First-principles data

At the HSE06-D3(BJ)//r2SCAN+rVV10 level, the reaction O-H* + (O)2Hf(C5H5)(NMe2)* → (O)3Hf(C5H5)* + HNMe2 (later ligand exchange; following O-H* + HfCp(NMe2)3 → O-Hf(C5H5)(NMe2)2* + HNMe2 and then O-H* + O-Hf(C5H5)(NMe2)2* → (O)2Hf(C5H5)(NMe2)* + HNMe2; the grafted Hf is bonded to three O of the surface) on hydroxylated HfO<sub>2</sub> (monoclinic) (-111), 2.3 terminal + 2.3 bridging OH/nm^2 (slab model with a 1.31 nm² lateral cell) (remark: not checked against measurements) shows a reaction energy (to the separated products) of 1.50 eV, a reaction energy (to the adsorbed products, before desorption) of 0.15 eV and a desorption energy of the gaseous product of 1.35 eV.
According to rev-vdW-DF2//r2SCAN+rVV10, the etch step *OH + *OH → *O + H2O(g) (H2O forming from OH and a neighbouring OH; once the site has reacted with 2 HBr) on bare MgO(100) (1.41 nm² cell) (remark: not checked against measurements; the initial surface may have a lower form) has a reaction energy (to the separated products) of 1.79 eV and a reaction energy (to the adsorbed products, before desorption) of 0.68 eV.
According to rev-vdW-DF2, cleavage of hydrogen from surface-bound CH<sub>3</sub>C(CH<sub>3</sub>)NCCH<sub>2</sub>, with CH<sub>3</sub>C(CH<sub>2</sub>)NCCH<sub>2</sub> and H both staying adsorbed, on CoSi<sub>2</sub>(111) terminated by silicon (remark: not checked against measurements) has a reaction energy (each species adsorbed separately) of 0.15 eV.
At the HSE06-D3(BJ)//r2SCAN+rVV10 level, the reaction O-Hf(NEtMe)3* + O → O-HfO(NEtMe)2* + NEtMe (ligand's substitution by a radical; following O-H* + Hf(NEtMe)4 → O-Hf(NEtMe)3* + HNEtMe; the grafted Hf is bonded to one O and one OH of the surface) on silanol-terminated SiO<sub>2</sub>(101) in the α-cristobalite structure, α<sub>OH</sub> = 4.9 OH/nm² (single silanols only) (slab model with a 1.63 nm² lateral cell) (remark: not checked against measurements) shows a reaction energy (from the separated reactants to the separated products) of -2.12 eV and a reaction energy (from the separated reactants to the separated products, at the best site found) of -2.16 eV.
At the RPBE//rev-vdW-DF2 level, the elementary step AlCl3F* → AlCl2F* + Cl* at the Al/Rh-terminated (110) surface of RhAl (remark: this method puts whole depositions too far uphill) shows a reaction energy (each species adsorbed separately) of -0.19 eV.
At the rev-vdW-DF2 level, CHCCH(a) → CHCC(a) + H(a) on the Mo(321) facet (remark: not checked against measurements) shows a reaction energy (each species adsorbed separately) of -0.49 eV.
According to RPBE//rev-vdW-DF2, the dissociation of Al(Me-amd)Cl* into AlCl* and Me-amd* on Al/Sc-terminated Al<sub>3</sub>Sc(111) (Me-amd: N,N'-dimethylacetamidinate) (remark: this method puts whole depositions too far uphill) has a reaction energy (each species adsorbed separately) of 0.69 eV.
According to r2SCAN+rVV10, the reaction [C2H3O2]* + AlMe2(OiPr) → Me* + [C2H3O2]AlMe(OiPr)* (AlMe2(OiPr) = isopropoxodimethylaluminium) at a full inhibitor layer of acetic acid (bound by AcOH → C2H3O2* + ½ H2; 6.7 per nm²) on bare Cu(111) (1.48 nm² cell) (remark: not checked against measurements; a chelated product may be lower) has a reaction energy (from the separated reactants to the adsorbed products) of -1.98 eV.